First-principles data

compound  space group  theory  remark  formation energy per atom [eV atom⁻¹]
LiRh2Ga  Fm-3m  GAM  -  -0.5
AgHg2GaS4  I-42m  MS1  -  -0.3
GaSeF  C2/m  rSCAN  doubtful: it includes the strain energy of another functional's geometry  -1.6
NbTe2H  R3m  r2SCAN+D3(BJ)  -  -0.6
NiCu2  C2/m  optB88-vdW  -  0.0
CrRh2  P63/mmc  r2SCAN+rVV10  -  0.0
In2GaN2As  P3m1  MACE-MPA-0 (machine-learned potential)  -  0.0
LiBeP  P63/mmc  LDA  -  -0.1
TiMoSiC3  P3m1  MS-B86bl  -  0.1
Rh5Ni  P4/mmm  RPA@r2SCAN  doubtful: it includes the strain energy of another functional's geometry  0.0
NbReSSe3  P3m1  LDA  doubtful: it includes the strain energy of another functional's geometry  -0.6
K3Mg2BiO6  C2/m  MACE-MPA-0 (machine-learned potential)  -  -1.9
strontium tetrasulfide (SrS4)  C2/c  LDA  doubtful: it includes the strain energy of another functional's geometry  -0.8
NbPd2Pt  P4/mmm  HSE06  -  -0.5
Ta4NiPd5  Cmmm  PBEsol  -  -0.3
Ag2CaSnCl6  R3  MACE-MPA-0 (machine-learned potential)  -  -1.3